Computed values

Crystal	System	Functional	Remark	Core-level Cl 2p3/2 binding energy (from the vacuum level of the adsorbate-free surface, calibrated to one measured line) [eV]
surface-hydroxylated m-HfO2(-111) (2.3 OH_t and 2.3 OH_br per nm²)	Cl atom (in CH3Cl2Si; bonded to Si; accepting an H bond from O) of reacted SiMeCl3 (split into CH3Cl2Si (on Hf and O) and Cl (on Hf)), coverage = 0.76/nm2	HSE06 ΔSCF on r²SCAN+rVV10 geometries	its lab check passed, but had no case like this; other products may be lower	205.19